Calculated properties

| formula | system | method | remark | ¹⁷O quadrupolar coupling constant C_Q [MHz] | quadrupole asymmetry parameter η |
|---|---|---|---|---|---|
| underdense amorphous InGaZnO4 of density 5.53 g/cm³ | O atom (bonded to 1 Ga and 2 Zn at 1.77 to 1.99 Å), pristine, quenched model 3 | r²SCAN | such values missed their lab check; a learned potential made the glass; the sign means little, as η is near 1 | -4.83 | 0.99 |